[r²SCAN+rVV10] C2H4 on the unpassivated, Ti-terminated (111) surface of TiN, associative (non-dissociative) adsorption at 1.08 nm⁻² (remark: the slab's magnetism is unchecked; the slab's magnetism is probably much exaggerated; at best metastable, as a reacted form is lower in r2SCAN+rVV10): shortest interfacial C-Ti bond, adsorbate C to substrate Ti = 2.17 Å, shortest interfacial H-Ti bond, adsorbate H to substrate Ti = 1.98 Å, largest change in C-C bond length on adsorption = 0.210 Å, largest change in C-H bond length on adsorption = 0.066 Å
[r²SCAN+rVV10] enol of pentane-2,4-dione adsorbed on the clean (100) face of TiC, associative (non-dissociative) adsorption at 0.82 nm⁻² (remark: a bond of the surface opens): shortest interfacial C-Ti bond, adsorbate C to substrate Ti = 2.67 Å, shortest interfacial O-Ti bond, adsorbate O to substrate Ti = 2.28 Å, min d(C–C) (adsorbate–substrate) = 1.48 Å, largest change in C-O bond length on adsorption = 0.173 Å, largest change in C-C bond length on adsorption = 0.135 Å, largest change in O-H bond length on adsorption = -0.061 Å